Calculated properties

Task: estimate the transition-state theory on rev-vdW-DF2//r2SCAN+rVV10 (no better than guessing on published processes) result for the initial uptake of bis(cyclopentadienyl)dihydridomolybdenum with no inhibitor on bare Mo(110) versus methylated amorphous SiO₂ (a model of SiOCH), with 2.8 Si-CH₃ and 1.4 OH per nm² (precursor partial pressure 10 Pa) (remark: this method missed its lab check on sticking probabilities; first steps on ideal surfaces, not a film's selectivity; one patch of a glass that a learned potential made; the slab may have a lower form; this approach missed its lab check on selectivity; uptake on Mo(110) may be too high).
Answer: log10 of the ratio of the uptake rate on Mo(110) to that on SiOCH at 150 °C 17.3, log10 of the ratio of the uptake rate on Mo(110) to that on SiOCH at 250 °C 15.1 and log10 of the ratio of the uptake rate on Mo(110) to that on SiOCH at 350 °C 13.6